DFT results

Q: What does transition-state theory on RPBE//r2SCAN+rVV10 give for the reaction Ta-N-H* + AlCl3 → Ta-N-AlCl2* + HCl (next cycle's ligand exchange; following N-H* + TaCl5 → N-TaCl4* + HCl and then N-TaCl4* + NH3 → N-TaCl3(NH2)* + HCl and then N-TaCl3(NH2)* + NH3 → N-TaCl2(NH2)2* + HCl and then N-TaCl2(NH2)2* + NH3 → N-TaCl(NH2)3* + HCl and then N-TaCl(NH2)3* + NH3 → N-Ta(NH2)4* + HCl; the grafted Ta is bonded to one NH of the surface) on (0001) face of β-Si₃N₄ bearing 6.0 NH₂ and 6.0 NH per 100 Å² (A_cell = 1.50 nm²) (remark: r2SCAN+rVV10 missed its lab check on barriers; a higher saddle may lie on the way; a lower path may exist; the products lie above the transition state)?
A: The log₁₀ of the barrier-crossing rate constant (s⁻¹) from an intermediate at 100 °C is -5.2, the log₁₀ of the barrier-crossing rate constant (s⁻¹) from an intermediate at 200 °C is -1.4, the log₁₀ of the barrier-crossing rate constant (s⁻¹) from an intermediate at 300 °C is 1.1 and the log₁₀ of the barrier-crossing rate constant (s⁻¹) from an intermediate at 400 °C is 2.8.